First-principles data

When an In atom (bonded to 5 O at 2.05 to 2.23 Å) in amorphous In-Zn-O with In:Zn = 2:1 (defect-free, quenched sample 3) is calculated with r2SCAN meta-GGA (remark: such values missed their lab check, which had only other elements; a learned potential made the glass), the quadrupole coupling C_Q of ¹¹⁵In is -223 MHz and the field-gradient asymmetry η is 0.56.
We ran LAK on r2SCAN geometries on an In atom (bonded to 5 O; to 6 O without the defect; 2.44 Å from the defect) at an O vacancy (charge 0; the missing O was bonded to 3 In and 1 Ga; nearest metals In at 1.7 Å, Ga at 2.1 Å, In at 2.3 Å, In at 2.4 Å and Ga at 3.0 Å) in amorphous In-Ga-O with In:Ga = 1:2 (remark: such values missed their lab check, which had only other elements; a learned potential made the glass) and found that its quadrupole coupling C_Q of ¹¹⁵In is -240 MHz.
When an In atom (neighbours O at 2.06, 2.10, 2.16, 2.16 and 2.31 Å; nearest metal In at 3.13 Å; 2.87 Å from the defect) at interstitial H (charge +1; as a hydroxyl; nearest metals In at 2.6 Å, In at 2.7 Å, In at 2.8 Å, In at 2.9 Å and In at 2.9 Å) in In₂O₃ with an amorphous structure is calculated with HSE06 on r2SCAN geometries (remark: such values missed their lab check, which had only other elements; a learned potential made the glass), the quadrupole coupling C_Q of ¹¹⁵In is -329 MHz and the field-gradient asymmetry η is 0.52.
When an In atom (bonded to 6 O at 2.10 to 2.58 Å) in amorphous InGaZnO_x (In/Ga/Zn molar ratio 2/1/2) (defect-free, quenched sample 6) is calculated with HSE06 on r2SCAN geometries (remark: such values missed their lab check, which had only other elements; a learned potential made the glass), the quadrupole coupling C_Q of ¹¹⁵In is 165 MHz.
When an In atom (bonded to 5 O at 2.08 to 2.31 Å) in amorphous InGaZnO_x (In/Ga/Zn molar ratio 2/3/1) (defect-free, quenched sample 8) is calculated with HSE06 on r2SCAN geometries (remark: such values missed their lab check, which had only other elements; a learned potential made the glass), the quadrupole coupling C_Q of ¹¹⁵In is -194 MHz.
We ran LAK on r2SCAN geometries on an In atom (bonded to 6 O; 3.80 Å from the defect) at an O vacancy holding one H (charge -1; as H on metal; the missing O was bonded to 3 In and 1 Zn; nearest metals Zn at 1.7 Å, In at 1.9 Å, In at 2.7 Å, Zn at 3.1 Å and In at 3.2 Å) in amorphous In-Ga-Zn oxide (In:Ga:Zn = 5:1:6) (remark: such values missed their lab check, which had only other elements; a learned potential made the glass; metals trap two of the electrons, and in HSE06 such forms are almost never as stable as charge +1) and found that its quadrupole coupling C_Q of ¹¹⁵In is 206 MHz.
We ran HSE06 on r2SCAN geometries on an In atom (bonded to 6 O; 3.51 Å from the defect) at interstitial H (charge -1; as a hydroxyl; nearest metals Zn at 2.6 Å, In at 2.6 Å, In at 2.7 Å, In at 2.8 Å and In at 2.8 Å) in amorphous In-Zn oxide (In:Zn = 5:1) (remark: such values missed their lab check, which had only other elements; a learned potential made the glass; it may ionize in a larger cell; metals trap two of the electrons, and in HSE06 such forms are almost never as stable as charge +1; includes a lasting rearrangement of the glass) and found that its quadrupole coupling C_Q of ¹¹⁵In is -121 MHz.
When an In atom (bonded to 5 O; 3.25 Å from the defect) at interstitial H (charge -1; as H on metal; nearest metals Zn at 1.7 Å, Zn at 1.8 Å, Ga at 3.1 Å, Zn at 3.1 Å and Ga at 3.2 Å) in amorphous InGaZnO_x (In/Ga/Zn molar ratio 3/2/1) is calculated with LAK on r2SCAN geometries (remark: such values missed their lab check, which had only other elements; a learned potential made the glass; usually not the lowest form at this charge; the sign means little, as η is near 1), the quadrupole coupling C_Q of ¹¹⁵In is 150 MHz.